Calculated properties

## hydroxylated m-ZrO2(-111), 2.3 terminal OH, 2.3 bridging OH and 2.3 H2O nm⁻², etch step HF(g) → F (on 1 Zr) + H (on 1 O) (HF splitting its H-F bond, starting over Zr and O), lateral cell size: 1.33 nm²
r2SCAN+rVV10 results
remark: charges from the smooth valence density
net Bader charge on the Zr atom involved in the reaction at the transition state: 2.68 e
net Bader charge on the O atom involved in the reaction at the transition state: -1.37 e
net Bader charge on the F atom involved in the reaction at the transition state: -0.80 e
net Bader charge on the H atom involved in the reaction at the transition state: 0.69 e